{"compound": "amorphous 2:3:1 indium-gallium-zinc oxide", "system": "Zn atom (bonded to 4 O; 3.90 Å from the defect) at an O vacancy holding one H (charge -1; as H on metal; the missing O was bonded to 1 In, 1 Ga and 1 Zn; nearest metals In at 1.8 Å, Zn at 2.1 Å, Ga at 2.3 Å, In at 3.2 Å and In at 3.3 Å)", "method": "HSE06 on r2SCAN geometries", "remark": "such values missed their lab check; a learned potential made the glass; it may ionize in a larger cell; metals trap two of the electrons, and in HSE06 such forms are almost never as stable as charge +1; includes a lasting rearrangement of the glass; the sign means little, as η is near 1", "quadrupole coupling C_Q of ⁶⁷Zn [MHz]": -20.1}
{"compound": "monoclinic HfO2", "system": "complex formed by lanthanum on the hafnium site and a hydrogen interstitial (La_Hf–H_i), charge -2, C1 symmetry, local vibrational mode: the 3rd highest of 3", "method": "r2SCAN", "isotope shift of the harmonic wavenumber (¹⁸O in place of ¹⁶O at an O 2.30 Å from the defect's H) [cm-1]": -3.6}